LDA gives TiNbO4 (P-421m, No. 113) a volume of 10.7 Å³/atom.
PBEsol gives Y3AlO6 (Cmc21, No. 36) a mean electron effective mass of 0.53 m_e.
GFN1-xTB (tight binding) predicts that the P_Si defect (next to 4 Ge) in ordered Ge0.4Si0.6 (C2/m, No. 12) (1 out of 18) has a computed widest gap near the Fermi level of 0.322 eV and a computed gap between filled and empty levels of 0.000 eV.
PBEsol gives a (0 0 1)-oriented RbFeS2 surface (C2/c, No. 15) (7.2 Å thick film) an ionization energy of 4.41 eV.
r2SCAN+D3(BJ) gives a (11-20)-oriented ordered Ga0.5Al0.5Sb0.5As0.5 surface (R3m, No. 160) (8.3 Å thick film) an ionization energy of 5.15 eV.
HSE06@PBE gives the (010) surface of In2Al2BAs5 (Cm) (7.9 Å film) an ionization energy of 5.50 eV.
PBE predicts that the O_F defect (site 3 of 3) in ordered Cd0.25Mg0.75F2 (C2/m, No. 12) (12.5% O-doped) has a net spin moment of the cell of 1 μB and a largest spin moment on one atom of 0.887 μB.
PET-MAD-S 1.6 (machine-learned potential) predicts that CuPt-ordered Ga0.5Al0.5As has a volume of 22.9 Å³/atom.
HSE06 gives zinc-blende aluminum phosphide (F-43m, No. 216) a computed smallest direct gap of 4.026 eV. When AlP (F-43m) is measured, the smallest direct gap is 3.6 eV (298 K, at zone centre).
r²SCAN predicts that the neutral As_Al defect (next to 3 As and 1 Sb) in ordered AlP0.2As0.4Sb0.4 (Cm, No. 8) (30-atom supercell, referenced to the pure elements) (remark: doubtful: it includes the strain energy of another functional's geometry) has a formation energy of 2.30 eV.
PBE predicts that SrCaSn (Pnma) (remark: doubtful: it includes the strain energy of another functional's geometry) has a formation energy of -0.67 eV/atom.
PET-MAD-S 1.6 (machine-learned potential) gives the Pb_Zr defect (site 1 of 2) in ordered Zr0.75Ti0.25N (P4/mmm, No. 123) ((001)-oriented, in-plane biaxial strain of +0.75%, 1 of 12 sites doped) a substitution energy of 6.47 eV.